## TaNiCu2 (#123)
r2SCAN meta-GGA results
density: 11.91 g/cm³
mean distance to the nearest neighbour: 2.491 Å
lattice constant a: 2.856 Å
lattice constant c: 6.269 Å
mean distance from the Cu site to its 4 nearest neighbours: 2.419 Å

## AlSBr (#12)
r²SCAN+D3(BJ) results
density: 2.964 g/cm³
mean distance to the nearest neighbour: 2.261 Å
lattice constant a: 14.00 Å
lattice constant b: 3.689 Å
lattice constant c: 6.666 Å
β of the conventional cell: 115.2 °